DFT (r2SCAN) run on Y5Pd4In in P4/mmm, no. 123 finished: volume = 22.4 Å³ per atom
r2SCAN+SOC run on LaYRuPd in F-43m, no. 216 finished: volume = 21.9 Å³ per atom
HSE06+D3 run on NbVO5 in Pmn21, no. 31 finished: volume = 12.9 Å³ per atom
DFT (r2SCAN) run on Zr6AlO in R-3, no. 148 finished: volume = 19.8 Å³ per atom
DFT (r2SCAN) run on AgCuF6 in R-3, no. 148 finished: volume = 12.5 Å³ per atom
Stillinger-Weber (force field) run on CdZn3STe3 in Pmm2 finished: volume = 27.3 Å³ per atom
SevenNet-0 (machine-learned potential) run on Pb3SnTeSSe2 in C2/m, no. 12 finished: volume = 30.0 Å³ per atom
r2SCAN+D3(BJ) run on Sc4CNS2 in P2/m, no. 10 finished: volume = 14.5 Å³ per atom
r2SCAN+rVV10 run on Sc4CoSb in C2/c finished: volume = 21.5 Å³ per atom
PET-OMat-S+D3(BJ) (machine-learned potential) run on ZnHg4SeTe4 in P1, no. 1 finished: volume = 32.4 Å³ per atom
DFT (PBEsol) run on Al5As3Sb2 in R3m finished: volume = 25.3 Å³ per atom
DFT (LDA) run on Pd8AgTe2 in C2/m, no. 12 finished: volume = 15.9 Å³ per atom